We ran r²SCAN+rVV10 on Ag2TeCl6 in R-3 and found that its r.m.s. amplitude of thermal vibration of Ag along the c-axis at T = 298 K is 0.348 angstrom, its rms displacement of Ag perpendicular to c at 298 K is 0.196 angstrom, its r.m.s. amplitude of thermal vibration of Te along the c-axis at T = 298 K is 0.155 angstrom, its rms displacement of Te perpendicular to c at 298 K is 0.165 angstrom, its r.m.s. amplitude of thermal vibration of Cl along the c-axis at T = 298 K is 0.180 angstrom and its rms displacement of Cl perpendicular to c at 298 K is 0.203 angstrom.

When alpha-PbO2-type zinc fluoride is calculated with DFT-r2SCAN, the r.m.s. amplitude of vibration of zinc parallel to the a axis at 298 K is 0.089 angstrom, the root-mean-square displacement of zinc atoms along b at 298 K is 0.087 angstrom, the r.m.s. amplitude of thermal vibration of Zn along the c-axis at T = 298 K is 0.083 angstrom, the r.m.s. amplitude of vibration of fluorine parallel to the a axis at 298 K is 0.106 angstrom, the root-mean-square displacement of fluorine atoms along b at 298 K is 0.103 angstrom and the r.m.s. amplitude of thermal vibration of F along the c-axis at T = 298 K is 0.099 angstrom.

When LiYSeS in #160 is calculated with DFT-r2SCAN, the r.m.s. amplitude of thermal vibration of S along the c-axis at T = 298 K is 0.096 angstrom and the rms displacement of S perpendicular to c at 298 K is 0.095 angstrom.

We ran DFT-r2SCAN on Ba₂CaB₆O₁₂ in #167 and found that its r.m.s. amplitude of thermal vibration of Ba along the c-axis at T = 298 K is 0.119 angstrom, its rms displacement of Ba perpendicular to c at 298 K is 0.090 angstrom, its r.m.s. amplitude of thermal vibration of Ca along the c-axis at T = 298 K is 0.109 angstrom, its rms displacement of Ca perpendicular to c at 298 K is 0.088 angstrom, its r.m.s. amplitude of thermal vibration of B along the c-axis at T = 298 K is 0.126 angstrom and its rms displacement of B perpendicular to c at 298 K is 0.085 angstrom.

When YMgCrS₄ in #74 is calculated with DFT-r2SCAN, the r.m.s. amplitude of vibration of yttrium parallel to the a axis at 298 K is 0.105 angstrom, the root-mean-square displacement of yttrium atoms along b at 298 K is 0.089 angstrom, the r.m.s. amplitude of thermal vibration of Y along the c-axis at T = 298 K is 0.102 angstrom, the r.m.s. amplitude of vibration of magnesium parallel to the a axis at 298 K is 0.096 angstrom, the root-mean-square displacement of magnesium atoms along b at 298 K is 0.109 angstrom and the r.m.s. amplitude of thermal vibration of Mg along the c-axis at T = 298 K is 0.099 angstrom.

When BaMnF₅ in #19 is calculated with r²SCAN+U, the r.m.s. amplitude of vibration of fluorine parallel to the a axis at 298 K is 0.134 angstrom, the root-mean-square displacement of fluorine atoms along b at 298 K is 0.126 angstrom and the r.m.s. amplitude of thermal vibration of F along the c-axis at T = 298 K is 0.122 angstrom.

We ran r²SCAN+rVV10 on CsHoZnSe3 in Cmcm and found that its r.m.s. amplitude of vibration of cesium parallel to the a axis at 298 K is 0.132 angstrom, its root-mean-square displacement of cesium atoms along b at 298 K is 0.127 angstrom, its r.m.s. amplitude of thermal vibration of Cs along the c-axis at T = 298 K is 0.176 angstrom, its r.m.s. amplitude of vibration of holmium parallel to the a axis at 298 K is 0.088 angstrom, its root-mean-square displacement of holmium atoms along b at 298 K is 0.118 angstrom and its r.m.s. amplitude of thermal vibration of Ho along the c-axis at T = 298 K is 0.090 angstrom.

When SrCeI4 in C2/c is calculated with r²SCAN+U, the r.m.s. amplitude of vibration of strontium parallel to the a axis at 298 K is 0.149 angstrom, the root-mean-square displacement of strontium atoms along b at 298 K is 0.149 angstrom, the r.m.s. amplitude of thermal vibration of Sr along the c-axis at T = 298 K is 0.145 angstrom, the r.m.s. amplitude of vibration of cerium parallel to the a axis at 298 K is 0.111 angstrom, the root-mean-square displacement of cerium atoms along b at 298 K is 0.124 angstrom and the r.m.s. amplitude of thermal vibration of Ce along the c-axis at T = 298 K is 0.109 angstrom.

We ran DFT-r2SCAN on Mg₂AlTaN₄ in #31 and found that its r.m.s. amplitude of vibration of tantalum parallel to the a axis at 298 K is 0.052 angstrom, its root-mean-square displacement of tantalum atoms along b at 298 K is 0.053 angstrom, its r.m.s. amplitude of thermal vibration of Ta along the c-axis at T = 298 K is 0.061 angstrom, its r.m.s. amplitude of vibration of nitrogen parallel to the a axis at 298 K is 0.067 angstrom, its root-mean-square displacement of nitrogen atoms along b at 298 K is 0.067 angstrom and its r.m.s. amplitude of thermal vibration of N along the c-axis at T = 298 K is 0.074 angstrom.

We ran DFT-r2SCAN on Sr3(BO3)P in P63/mmc and found that its r.m.s. amplitude of thermal vibration of Sr along the c-axis at T = 298 K is 0.094 angstrom, its rms displacement of Sr perpendicular to c at 298 K is 0.089 angstrom, its r.m.s. amplitude of thermal vibration of B along the c-axis at T = 298 K is 0.093 angstrom, its rms displacement of B perpendicular to c at 298 K is 0.070 angstrom, its r.m.s. amplitude of thermal vibration of P along the c-axis at T = 298 K is 0.089 angstrom and its rms displacement of P perpendicular to c at 298 K is 0.102 angstrom.

When beta-zirconium oxide phosphate is calculated with DFT-r2SCAN, the r.m.s. amplitude of vibration of oxygen parallel to the a axis at 298 K is 0.101 angstrom, the root-mean-square displacement of oxygen atoms along b at 298 K is 0.093 angstrom and the r.m.s. amplitude of thermal vibration of O along the c-axis at T = 298 K is 0.089 angstrom.

We ran r²SCAN+rVV10 on ZrTeSeS in P21/m and found that its r.m.s. amplitude of vibration of selenium parallel to the a axis at 298 K is 0.082 angstrom, its root-mean-square displacement of selenium atoms along b at 298 K is 0.111 angstrom, its r.m.s. amplitude of thermal vibration of Se along the c-axis at T = 298 K is 0.107 angstrom, its r.m.s. amplitude of vibration of sulfur parallel to the a axis at 298 K is 0.090 angstrom, its root-mean-square displacement of sulfur atoms along b at 298 K is 0.084 angstrom and its r.m.s. amplitude of thermal vibration of S along the c-axis at T = 298 K is 0.091 angstrom.

We ran DFT-r2SCAN on Gd₅Lu₃O₁₂ in #24 and found that its r.m.s. amplitude of vibration of oxygen parallel to the a axis at 298 K is 0.076 angstrom, its root-mean-square displacement of oxygen atoms along b at 298 K is 0.076 angstrom and its r.m.s. amplitude of thermal vibration of O along the c-axis at T = 298 K is 0.076 angstrom.

We ran DFT-r2SCAN on ZnSiAsP in #9 and found that its r.m.s. amplitude of vibration of arsenic parallel to the a axis at 298 K is 0.079 angstrom, its root-mean-square displacement of arsenic atoms along b at 298 K is 0.080 angstrom, its r.m.s. amplitude of thermal vibration of As along the c-axis at T = 298 K is 0.083 angstrom, its r.m.s. amplitude of vibration of phosphorus parallel to the a axis at 298 K is 0.079 angstrom, its root-mean-square displacement of phosphorus atoms along b at 298 K is 0.080 angstrom and its r.m.s. amplitude of thermal vibration of P along the c-axis at T = 298 K is 0.077 angstrom.

We ran r²SCAN+rVV10 on LaYTe₃ in #63 and found that its r.m.s. amplitude of vibration of lanthanum parallel to the a axis at 298 K is 0.087 angstrom, its root-mean-square displacement of lanthanum atoms along b at 298 K is 0.117 angstrom, its r.m.s. amplitude of thermal vibration of La along the c-axis at T = 298 K is 0.120 angstrom, its r.m.s. amplitude of vibration of yttrium parallel to the a axis at 298 K is 0.099 angstrom, its root-mean-square displacement of yttrium atoms along b at 298 K is 0.103 angstrom and its r.m.s. amplitude of thermal vibration of Y along the c-axis at T = 298 K is 0.099 angstrom.

When AgCd₂GaS₄ in #121 is calculated with DFT-r2SCAN, the r.m.s. amplitude of thermal vibration of S along the c-axis at T = 298 K is 0.118 angstrom and the rms displacement of S perpendicular to c at 298 K is 0.112 angstrom.